First-principles data

Q: What does harmonic transition-state theory on RPBE//rev-vdW-DF2 give for SiBr₃I* dissociation into SiBr₃* and I* on the Si-terminated C49-TiSi₂(021) surface (a < c < b)?
A: The log10 of the reverse rate constant in s⁻¹ at 300 °C, per site at unit coverages is 2.9 and the log10 of the probability of reaction per surface impingement from the gas at 300 °C is -8.6.